Computed values

Co3Ni2Ag in P-6m2, (11-20)-oriented surface, film 3.8 angstroms in thickness; HSE06 (remark: doubtful: the cells may be in different spin or electronic states, so their differences needn't come from the stated change); density of electronic states g(E) within roughly 0.2 eV on either side of the Fermi level 0.273 states/eV per atom; spin polarisation in the vicinity of the Fermi level -0.08 %; maximum local spin moment 2.149 μ_B
Co6Pd in I4/mmm, (100)-oriented surface, film 6.3 angstroms in thickness; r2SCAN; average nearest-neighbor distance ⟨d_NN⟩ 2.384 Å; vertical distance between the film's topmost and bottommost nuclei 5.407 Å; smallest interatomic separation 2.340 Å